Crystal, Symmetry, System, Theory, Remark, Result
ordered Ba2RuTa0.5Nb0.5O6, I4/mmm, -, DFT-r2SCAN, -, "near-Fermi-level density of states (DOS, window half-width ≈ 0.4 eV) 0.210 states/eV per atom; degree of spin polarisation around E_F -59.96 %; maximum spin magnetic moment on a single atom 0.888 Bohr magnetons"
TiVSi4, P21/m, -, DFT-PBEsol, -, "near-Fermi-level density of states (DOS, window half-width ≈ 0.4 eV) 0.502 states/eV per atom"
KBi2, Fd-3m, -, LAK, "doubtful: the k-mesh, or the interpolation on it, may be too coarse", "near-Fermi-level density of states (DOS, window half-width ≈ 0.4 eV) 0.302 states/eV per atom"
MgZn2-type HfAl2, -, "Hf-site Sc, 1 in 12", DFT-r2SCAN, -, "near-Fermi-level density of states (DOS, window half-width ≈ 0.4 eV) 0.351 states/eV per atom"